Computed values

According to r2SCAN meta-GGA, Zn$_{6}$Ga$_{2}$Al in P-1 has a 450 nm reflectance of 85 %, a 550 nm reflectance of 83 %, a 633 nm reflectance of 83 % and a 650 nm reflectance of 83 %.
According to r2SCAN meta-GGA, CuInBi in F-43m has a 450 nm reflectance of 70 %, a 550 nm reflectance of 75 %, a 633 nm reflectance of 74 % and a 650 nm reflectance of 75 %.
According to r2SCAN+rVV10, Sn3Bi2Sb6 in R-3m has a 450 nm reflectance of 84 %, a 550 nm reflectance of 84 %, a 633 nm reflectance of 82 % and a 650 nm reflectance of 82 %.
At the r2SCAN meta-GGA level, LaYAgIn in F-43m shows a 450 nm reflectance of 54 %, a 550 nm reflectance of 49 %, a 633 nm reflectance of 49 % and a 650 nm reflectance of 49 %.